compound & symmetry & case & method & V/N [A^3/atom] \\
\hline
triclinic W$_4$Ta & P$\bar{1}$, No. 2 & - & PET-OMAD-S (machine-learned potential) & 16.0 \\
BaV2PdO8 & P-3 & -2% biaxial strain in the (11-20) plane & r2SCAN & 13.8 \\
zinc-blende beryllium selenide & - & - & r2SCAN & 17.2 \\
rhombohedral Sc$_2$SiTe & R$\bar{3}$m, No. 166 & - & PET-OMat-S (machine-learned potential) & 23.1 \\
GaAlNP & R3m & -1% biaxial strain in the (0001) plane & BLYP+D3(BJ) & 15.6 \\
rhombohedral zirconium(IV) telluride & R$\bar{3}$m, No. 166 & - & BEEF-vdW & 33.6 \\
tetragonal In$_5$P$_2$Bi$_3$ & I$\bar{4}$m2, No. 119 & - & HSE06 & 32.8 \\
monoclinic V$_2$TiC$_2$ & C2/m, No. 12 & - & r2SCAN & 11.1 \\